Calculations on CuNi3Sc2Si4 [P-4m2] with r2SCAN yield a 3d-projected local density of states at the Fermi level per eV per scandium atom of 0.60, a 3d-projected local density of states at the Fermi level per eV per nickel atom of 0.36, a 3d-projected local density of states at the Fermi level per eV per copper atom of 0.13 and a 3p-projected local density of states at the Fermi level per eV per silicon atom of 0.27.
With r2SCAN, we obtain for Pd6Ca2Si3 [P-62m] a modulus of rigidity of 41.5 GPa, a Young modulus of 111 GPa, a transverse contraction ratio of 0.34, a mass per unit volume of 6.89 g cm⁻³, a bulk modulus (K) of 114 GPa and an elastic anisotropy index Aᵁ of 0.10.
Calculations on ZnCo4Ti [F-43m] with r2SCAN yield a site-projected magnetic moment of Ti of -0.76 μB, a site-projected magnetic moment of Co of 1.74 μB and a site-projected magnetic moment of Zn of -0.04 μB.
Calculations on Hf5ZrN3 [C2/m] with r2SCAN yield a ΔE_f of -1.35 eV atom⁻¹.
With r2SCAN+rVV10 shifted to the HSE06 gap, we obtain for C9H14F5PSe [P-1] a refractive index at 589 nm for light polarized at 42° to b of 1.63, a refractive index n for 589 nm light polarised at 39° to the c axis of 1.71 and a n (λ = 589 nm, E at 15° to a) of 1.76.
With r2SCAN + SOC, we obtain for PtRhNi [Cm] a magneto-crystalline anisotropy energy density K_MCA of 3.17 MJ/m³, a MCA energy of 0.40 meV per magnetic atom, a μ₀H_a of 14 T, a magnetic hardness parameter of 3.41, an upper bound on (BH)_max of 68 kJ/m³ and a spin magnetization of 0.58 T.
With r2SCAN+U, we obtain for double perovskite FeSr2SbO6 [P21/c] an effective mass of electrons of 2.50 mₑ.
With r2SCAN, we obtain for VCr3Mg2S8 [R-3m] a Bader volume averaged over Mg sites of 6.4 Å^3, a Bader volume averaged over Cr sites of 9.8 Å^3, a Bader volume averaged over V sites of 9.9 Å^3 and a Bader volume averaged over S sites of 26.7 Å^3.